SevenNet-0 (machine-learned potential) predicts that Ag₂BaSiS₃Se (space group Cm) has a volume of 24.6 Å³/atom.
rVV10 gives Bi₂GaInS₂ (space group Cm) (+2.25% [001]/[010] shear strain) a lowest optical phonon at the zone centre (negative if imaginary) of 39.68 cm⁻¹.